Simulation summary

When the (1 1 0) face of VAgAl2 intermetallic in P4/mmm, No. 123 (7.8 Å thick layer) is calculated with PBEsol, the work function Φ is 4.44 eV. We ran PET-MAD-S 1.6 (machine-learned potential) on the lanthanum hafnium germanide LaHfGe3 in P63/mmc, No. 194 and found that its atomic volume is 21.8 Å³ per atom. When Se incorporated on the S sublattice (Se_S) (4-fold site) in yttrium copper sulfide YCuS2 in Pnma, No. 62 (sublattice concentration 1/16) is calculated with LAK (remark: doubtful: it includes the strain energy of another functional's geometry), the substitutional energy is 0.65 eV. When Hf incorporated on the Zr sublattice (Hf_Zr) (9-fold site) in zirconium nickel silicide Zr2Ni2Si3 in P21/m, No. 11 (sublattice concentration 1/8) is calculated with LDA, the density of electronic states g(E) within roughly 0.4 eV on either side of the Fermi level is 0.465 states/eV per atom. When a neutral vacant In site (Vac_In) in strontium lanthanum indium telluride Sr2LaInTe4 in P2/m, No. 10 (32-site supercell) is calculated with r²SCAN, the average displacement of first-nearest-neighbor atoms away from the defect site is 0.026 Å and the largest displacement of a host atom is 0.070 Å. When the zirconium vanadium selenide Zr2VSe6 in R-3, No. 148 is calculated with HSE12s, the calculated Eg is 0.00 eV. We ran PBEsol on Nb4B2SnS in P-6m2, No. 187 and found that its atomic volume is 14.9 Å³ per atom. When Be incorporated on the Pt sublattice (Be_Pt) in platinum telluride PtTe in R-3m, No. 166 (sublattice concentration 1/14) is calculated with PET-OMat-S (machine-learned potential) (remark: doubtful: it includes the strain energy of another functional's geometry), the substitutional energy is 1.20 eV.